{"formula": "lutetium vanadium oxide (LuVO4)", "sg": "C2/c", "case": "Na_V, substituted fraction x = 1/4", "xc": "HSE", "cell length a [angstrom]": 5.108, "unit cell dimension c [angstrom]": 11.13, "⟨dNN⟩ (dopant site, 4-fold coordination) [angstrom]": 2.148, "volume change per atom [%]": 6.359}
{"formula": "Pd4Ni2Ge2Si", "sg": "Amm2", "xc": "PET-OMat-S (machine-learned potential)", "bulk modulus B [GPa]": 163}